Computed values

Ga2Al2NP3 in C2 by LDA => calculated energy gap 0.92 eV